Simulation summary

Formula, Case, Method, Remark, Result
chlorine at the coincidence-lattice interface between the (001) faces of W and TiN, "A = 0.80 nm² per solute, coincidence lattice of 8:9 surface meshes, azimuthal rotation 45°, TiN strained by -0.2% and -0.2%", RPBE, "the same calculation in r2SCAN missed its lab check; an idealized interface, with no sites tried inside the TiN; a lower, rearranged form isn't counted", "Δ(2γ_int) per solute atom in the Rice-Wang model, solute on the TiN fracture surface (negative = embrittling) -3.07 eV"
substitutional Mn on the Si sublattice at the Σ5 (310)/[001] STGB in fluorite CoSi₂, solute concentration at the boundary of 1 atom/0.89 nm², PBEsol, not checked against measurements; the fracture surfaces are metastable, "Δ(2γ_int) per solute atom in the Rice-Wang model, solute at its most stable site on either fracture surface (negative = embrittling) -1.59 eV"
Cu-for-Al substitution at the CSL interface of RuAl(110) and TiN(111) (N-terminated), "A = 1.64 nm² per solute, coincidence lattice of 13:21 surface meshes, azimuthal rotation 11.3°, TiN strained by 1.7% and -1.2%", r2SCAN, "this method missed its lab check; an idealized interface, with no sites tried inside the TiN; the host has moments that may be an artifact; may not be fully relaxed", "Δ(2γ_int) per solute atom in the Rice-Wang model, solute on the TiN fracture surface (negative = embrittling) 0.95 eV; ΔW_sep (solute on the TiN fracture surface) 0.09 J/m^2"
Nb at the Σ3 (112)[1-10] symmetric tilt grain boundary in fcc Cu, one solute atom per 0.63 nm², RPBE, only its sign in r2SCAN was checked against measurements, "Rice-Wang embrittlement energy per solute atom, signed negative for embrittlers and positive for cohesion enhancers, solute not redistributed after cleavage 0.48 eV"
Al on the Mo site at the tetragonal MoSi₂(110)‖β-Si₃N₄(0001) coincidence interface, "A = 0.53 nm² per solute, coincidence lattice of 3:1 surface meshes, azimuthal rotation 29.9°, Si₃N₄ strained by 3.1% and 2.8%", PBEsol, "the same calculation in r2SCAN missed its lab check; an idealized interface, with no sites tried inside the Si3N4; the fracture surfaces are metastable", "Δ(2γ_int) per solute atom in the Rice-Wang model, solute on the MoSi₂ fracture surface (negative = embrittling) -0.08 eV"
Si at the Σ5 (001) twist grain boundary in bcc W, one solute atom per 1.00 nm², RPBE, only its sign in r2SCAN was checked against measurements, "Δ(2γ_int) per solute atom in the Rice-Wang model, solute at its most stable site on either fracture surface (negative = embrittling) -1.25 eV"
Ti at the coherent interface of Ir(111) with Ru(0001), "one solute atom per 0.77 nm², matched at 1:1 surface cells, rotated by 0°, Ru strained by 0.5% and 0.5%", r2SCAN, "this method missed its lab check; an idealized interface, with no sites tried inside the Ru; the conductor would break within itself first", "free-surface minus interface segregation energy per solute atom (Rice-Wang, negative = embrittling), with the solute on the Ru fracture surface 2.01 eV; Δ(2γ_int), solute on the Ru fracture surface 0.42 J/m^2"
nitrogen at the coincidence-lattice interface between the (001) faces of Mo and TiN, "A = 0.79 nm² per solute, coincidence lattice of 8:9 surface meshes, azimuthal rotation 45°, TiN strained by -0.7% and -0.7%", r2SCAN, "this method missed its lab check; an idealized interface, with no sites tried inside the TiN", "free-surface minus interface segregation energy per solute atom (Rice-Wang, negative = embrittling), with the solute on the Mo fracture surface -1.21 eV; Δ(2γ_int), solute on the Mo fracture surface -0.24 J/m^2"
interstitial N at the coincidence interface of tetragonal MoSi2(110) with TiN(001), "A = 1.06 nm² per solute, coincidence lattice of 6:12 surface meshes, azimuthal rotation 1.7°, TiN strained by 2.7% and -3.8%", r2SCAN, "this method missed its lab check; an idealized interface, with no sites tried inside the TiN", "Δ(2γ_int) per solute atom in the Rice-Wang model, solute on the MoSi₂ fracture surface (negative = embrittling) -0.66 eV; ΔW_sep (solute on the MoSi₂ fracture surface) -0.10 J/m^2"
interfacial Ni at coincident Mo(110)/Ru(0001), "one solute atom per 1.05 nm², with Ru strained 3% and 0.9% to fit a 15:16 surface-cell match at 24.7° rotation", RPBE, "the same calculation in r2SCAN missed its lab check; an idealized interface, with no sites tried inside the Ru", "free-surface minus interface segregation energy per solute atom (Rice-Wang, negative = embrittling), with the solute on the Ru fracture surface 0.45 eV"
Pt at the coincidence interface of Cu(111) with N-terminated WC-type TaN(0001), "one solute atom per 0.66 nm², matched at 4:3 surface cells, rotated by 30°, TaN strained by -0.6% and -0.6%", PBEsol, "the same calculation in r2SCAN missed its lab check; an idealized interface, with no sites tried inside the TaN; the fracture surfaces are metastable", "free-surface minus interface segregation energy per solute atom (Rice-Wang, negative = embrittling), with the solute on the Cu fracture surface -0.10 eV"
V at the symmetric [1-210] tilt grain boundary with (10-12) boundary plane in hcp Ru, solute concentration at the boundary of 1 atom/0.69 nm², r2SCAN, only its sign was checked against measurements, "Δ(2γ_int) per solute atom in the Rice-Wang model, solute at its most stable site on either fracture surface (negative = embrittling) -0.07 eV; ΔW_sep (solute at its lowest-energy fracture-surface site) -0.02 J/m^2"
substitutional Mn on the Ni sublattice at the Σ7 (321)/[-111] STGB in CsCl-type NiAl, solute concentration at the boundary of 1 atom/0.92 nm², RPBE, not checked against measurements, "Δ(2γ_int) per solute atom in the Rice-Wang model, solute at its most stable site on either fracture surface (negative = embrittling) 0.03 eV"
B at an interstitial site of the Σ5 (310)[001] symmetrical tilt boundary in CsCl-structured RuAl, solute concentration at the boundary of 1 atom/0.84 nm², RPBE, not checked against measurements, "Δ(2γ_int) per solute atom in the Rice-Wang model, solute at its most stable site on either fracture surface (negative = embrittling) -0.04 eV"
As at the Σ19 (116)[1-10] STGB in bcc Mo, solute concentration at the boundary of 1 atom/0.61 nm², RPBE, only its sign in r2SCAN was checked against measurements, "Δ(2γ_int) per solute atom in the Rice-Wang model, solute at its most stable site on either fracture surface (negative = embrittling) -1.49 eV"
interstitial N at the coincidence interface of Al3Sc(111) with N-terminated wurtzite AlN(000-1), "A = 1.16 nm² per solute, coincidence lattice of 4:13 surface meshes, azimuthal rotation 13.9°, AlN strained by 3.2% and 3.2%", RPBE, "the same calculation in r2SCAN missed its lab check; an idealized interface, with no sites tried inside the AlN; the fracture surfaces are metastable; the conductor would break within itself first; includes a transfer of charge that parted faces wouldn't have", "Δ(2γ_int) per solute atom in the Rice-Wang model, solute on the AlN fracture surface (negative = embrittling) 0.74 eV"
C substituting for Si at the coincidence interface of tetragonal MoSi2(110) with Ti(0001), "one solute atom per 0.71 nm², matched at 4:9 surface cells, rotated by 0.1°, Ti strained by 2.8% and 2.5%", r2SCAN, "this method missed its lab check; an idealized interface, with no sites tried inside the Ti; a lower structure may exist; a lower, rearranged form isn't counted; the conductor would break within itself first", "free-surface minus interface segregation energy per solute atom (Rice-Wang, negative = embrittling), with the solute on the Ti fracture surface -0.99 eV; Δ(2γ_int), solute on the Ti fracture surface -0.22 J/m^2"
H-doped Ag Σ5 (210)[001] symmetric tilt grain boundary (fcc), solute concentration at the boundary of 1 atom/0.75 nm², RPBE, only its sign in r2SCAN was checked against measurements, "Rice-Wang embrittlement energy per solute atom, signed negative for embrittlers and positive for cohesion enhancers, solute not redistributed after cleavage -0.30 eV"
interfacial In at coincident Ru(0001)/low-quartz SiO₂(0001) (O-terminated), "A = 0.82 nm² per solute, coincidence lattice of 13:4 surface meshes, azimuthal rotation 13.9°, SiO₂ strained by -0.9% and -0.9%", PBEsol, "the same calculation in r2SCAN missed its lab check; an idealized interface, with no sites tried inside the SiO2; the fracture surfaces are metastable; the bare oxygen-rich face may have a lower form", "free-surface minus interface segregation energy per solute atom (Rice-Wang, negative = embrittling), with the solute on the Ru fracture surface -0.78 eV"
B on the Si site at the tetragonal WSi₂(110)/Si-terminated 3C-SiC(111) coincidence interface, "A = 0.71 nm² per solute, coincidence lattice of 4:9 surface meshes, azimuthal rotation 0.2°, SiC strained by -1.7% and -2.5%", r2SCAN, "this method missed its lab check; an idealized interface, with no sites tried inside the SiC; includes a transfer of charge that parted faces wouldn't have", "Δ(2γ_int) per solute atom in the Rice-Wang model, solute on the SiC fracture surface (negative = embrittling) -0.96 eV; ΔW_sep (solute on the SiC fracture surface) -0.22 J/m^2"
Ni_Si at the (114)[1-10] symmetric tilt grain boundary in C11b WSi₂, solute concentration at the boundary of 1 atom/0.82 nm², PBEsol, not checked against measurements; the fracture surfaces are metastable, "Δ(2γ_int) per solute atom in the Rice-Wang model, solute at its most stable site on either fracture surface (negative = embrittling) 1.33 eV"
Nb at the Cu(111)/TiN(111) coincidence interface with N-terminated TiN, "A = 0.66 nm² per solute, coincidence lattice of 4:3 surface meshes, azimuthal rotation 30°, TiN strained by -2.4% and -2.4%", r2SCAN, "this method missed its lab check; an idealized interface, with no sites tried inside the TiN; may depend strongly on the coverage; the two sides sheared, so it depends on the coverage", "free-surface minus interface segregation energy per solute atom (Rice-Wang, negative = embrittling), with the solute on the Cu fracture surface 2.32 eV; Δ(2γ_int), solute on the Cu fracture surface 0.56 J/m^2"
Al atom replacing Si at the coincident-lattice interface between tetragonal MoSi₂(110) and the O-terminated (0001) face of α-quartz SiO₂, "A = 1.59 nm² per solute, coincidence lattice of 9:7 surface meshes, azimuthal rotation 19°, SiO₂ strained by 4.4% and 4%", r2SCAN, "this method missed its lab check; an idealized interface, with no sites tried inside the SiO2; the partner has distorted; the conductor would break within itself first; the fracture surfaces are metastable; the bare oxygen-rich face may have a lower form", "Δ(2γ_int) per solute atom in the Rice-Wang model, solute on the MoSi₂ fracture surface (negative = embrittling) 0.62 eV; ΔW_sep (solute on the MoSi₂ fracture surface) 0.06 J/m^2"
W replacing Sc at the Σ3 (112) symmetric tilt boundary about [1-10] in Cu3Au-type Al₃Sc, solute concentration at the boundary of 1 atom/1.64 nm², RPBE, not checked against measurements; the cut leaves faces that lie above the crystal's plain ones, "Δ(2γ_int) per solute atom in the Rice-Wang model, solute at its most stable site on either fracture surface (negative = embrittling) -0.28 eV"